Simulation summary

TM run on C10H6Te2 (space group P-1) (remark: doubtful: it includes the strain energy of another functional's geometry) finished: enthalpy of formation = 0.15 eV atom⁻¹
PET-OMat-S (machine-learned potential) run on W6Ni7 intermetallic (space group R-3m) finished: single-crystal elastic constant C44 = 97.07 GPa, isotropic Poisson ratio (VRH) = 0.313, longitudinal wave velocity of the polycrystalline aggregate = 5.171 km s⁻¹, shear sound speed (polycrystalline) = 2.700 km s⁻¹, elastic Debye temperature θD = 382.8 K